We ran r²SCAN on Va_{W}⁰ in W2TaN3 [P-6m2, hexagonal] (24-atom cell, from the pure elements) (remark: doubtful: it includes the strain energy of another functional's geometry) and found that its defect formation enthalpy ΔHf is -2.0 eV. We ran PET-OMAD-S (machine-learned potential) on Va_{Zr}⁰ (site 1 of 4) in Zr4HfC2N3 [Cm, monoclinic] (30-atom cell, from the pure elements) and found that its defect formation enthalpy ΔHf is 5.8 eV. We ran GGA-PBEsol on a neutral N vacancy (site 1 of 4) in GeSi2N4 [P21/m] (28-atom cell, from the pure elements) (remark: doubtful) and found that its defect formation enthalpy ΔHf is 3.6 eV. When Va_{Si}⁰ in GeSiN2O [Cm, monoclinic] (30-atom cell, from the pure elements) is calculated with LDA (remark: doubtful: it includes the strain energy of another functional's geometry), the defect formation enthalpy ΔHf is 13.9 eV.